First-principles data

C6H10INO2 [P-1]; r2SCAN+rVV10; electron effective mass: 3.19 m₀
cadmium thioindate (CdIn$_2$S$_4$) [#166], on the lattice of CdBi2S4; HSE06+D3; electron effective mass: 0.38 m₀ [lab value: unstrained CdIn2S4 (phase not stated): electron mass = 0.19 m_e (70 to 500 K, Hall and Seebeck effects)]
O4 Pt1 Se1 [#63], at 7.5 GPa; GGA-PBEsol; electron effective mass: 0.54 m₀
RbAuF6 [R-3m]; HSE (remark: doubtful); electron effective mass: 3.02 m₀
C10 F4 N4 S4 [#14]; HSE03; electron effective mass: 4.69 m₀
disilver carbonate (Ag$_2$CO$_3$) [#11]; TASK; electron effective mass: 0.75 m₀
As1 H1 Sr1 [#160], -0.75% biaxial strain in the (0001) plane; PBEsol+D3; electron effective mass: 0.34 m₀
orpiment (arsenious sulfide); r2SCAN+D3(BJ); electron effective mass: 1.05 m₀